We ran HSE06 hybrid DFT on CoTlAsCl$_{6}$ [P312, #149] and found that its computed minimum direct energy gap is 3.62 eV and its computed E$_{g}$^SOC is 3.31 eV.
We ran HSE06 hybrid DFT on CrGdCl$_{6}$ [C2, #5] and found that its computed minimum direct energy gap is 4.17 eV.
When Hg$_{2}$VO$_{7}$P [Cm, #8] is calculated with HSE06 hybrid DFT, the computed minimum direct energy gap is 3.90 eV, the computed E$_{g}$^SOC is 3.34 eV and the computed E$_{g}$^dir (with SOC) is 3.83 eV.
When C$_{26}$H$_{34}$N$_{8}$NiO$_{6}$S$_{2}$ [P-1, #2] is calculated with HSE06 hybrid DFT, the computed minimum direct energy gap is 2.85 eV.
When NiAu2InO6 [C2/c] is calculated with HSE06 hybrid DFT, the computed minimum direct energy gap is 2.24 eV and the computed E$_{g}$^SOC is 2.17 eV.
When GdK$_{3}$Br$_{3}$Cl$_{3}$ [R3, #146] is calculated with r2SCAN+rVV10, the computed minimum direct energy gap is 3.99 eV.
We ran HSE06 hybrid DFT on MnP$_{2}$S$_{6}$ [R3, #146] and found that its computed minimum direct energy gap is 1.26 eV.
We ran GW (G0W0 from HSE06) on SbAsTe$_{3}$ [C2/m, #12] and found that its computed minimum direct energy gap is 0.67 eV, its quasiparticle weight at the valence band maximum is 0.77, its CBM quasiparticle weight Z is 0.78, its computed E$_{g}$^SOC is 0.46 eV and its computed E$_{g}$^dir (with SOC) is 0.55 eV.